First-principles data

With r2SCAN, we obtain for the Mo-doped (112̄1)[11̄00] symmetric tilt GB in hcp Ru (lowest-energy site, one solute atom per 0.84 nm²) a d_min(Mo-Ru) at the Mo solute of 2.57 Å, an atoms-in-molecules (AIM) charge of the Mo solute atom of 0.85 e, a local magnetic moment of the Mo solute from Hirshfeld analysis of 0.00 Bohr magnetons and a Mo solute Voronoi volume of 13.9 Å3.